| Compound | Space group | Case | Method | Remark | Result |
|---|---|---|---|---|---|
| orthorhombic MgCa4Te4S | Immm | - | PBEsol | - | V/N 29 Å^3/atom |
| GeSiN2O | Pc | C substituting for N (site 1 of 4), 1 in 16 | HSE06 | - | calculated largest energy gap near the Fermi level 2.693 eV; calculated HOMO-LUMO gap 2.693 eV; total spin moment ms of the cell 1 Bohr magnetons; largest single-site spin moment (m_max) 0.483 Bohr magnetons |
| monoclinic Al2GaCuRh2Hf3 | Cm | neutral point defect Hf_Rh, 27-atom host supercell | r2SCAN+SOC | - | N(E) within ~0.4 eV of EF 0.443 states/eV per atom |
| monoclinic AlSc5YN7 | Cm | - | GW (G0W0 from r2SCAN) | - | calculated largest energy gap near the Fermi level 1.074 eV; calculated HOMO-LUMO gap 1.074 eV |
| Rb2CaZnF6 | Fm-3m | Br substituting for F, 1 in 24 | LDA | - | calculated largest energy gap near the Fermi level 4.837 eV; calculated HOMO-LUMO gap 4.837 eV |
| tetragonal InPt2Sc | P4/mmm | - | r²SCAN | - | V/N 18 Å^3/atom |
| cubic Pd12W | Im-3 | (001) facet, d_slab = 11.0 Å | vdW-DF3-opt2 | - | E_vac − EF 5.3 eV |
| tetragonal Cu2LaSb2Se2O4 | I4/mmm | point defect Co_Cu, 1-in-8 replacement | LDA | - | N(E) within ~0.4 eV of EF 0.344 states/eV per atom; total spin moment ms of the cell 0.000 Bohr magnetons; largest single-site spin moment (m_max) 0.000 Bohr magnetons |
| rock-salt TaC | Fm-3m | - | r²SCAN | - | N(E) within ~0.2 eV of EF 0.296 states/eV per atom; mean Fermi speed 10.17 10⁵ m/s |
| monoclinic TaSnTiS6 | Cm | - | rVV10 | - | N(E) within ~0.2 eV of EF 0.309 states/eV per atom; shear modulus (VRH average) 23.89 GPa; E_Hill 59.40 GPa; polycrystalline Poisson's ratio ν (Hill average) 0.243 |
| Hf3Zr2CN4 | C2/m | Pb substituting for Zr, 1 in 6 | LDA | doubtful: it includes the strain energy of another functional's geometry | substitution energy E_sub 7.4 eV |
| orthorhombic Na2FrP | Pmmn | (100) facet, d_slab = 9.9 Å | PBEsol | - | calculated Eg (direct) 0.350 eV |
| Sr2YRh4Sb3 | P-4m2 | neutral Rh vacancy (site 3 of 3), 30-atom cell | HISS | - | N(E) within ~0.4 eV of EF 0.461 states/eV per atom |
| trigonal NiPt4La | P-31m | - | HSE06 | - | N(E) within ~0.4 eV of EF 0.531 states/eV per atom |
| orthorhombic MoKCsOF5 | Imm2 | - | PBEsol | - | largest single-site spin moment (m_max) 0.414 Bohr magnetons |
| LaCe3In2Ge4 | Amm2 | - | PBEsol | - | magnetic moment 0.2 μB per atom |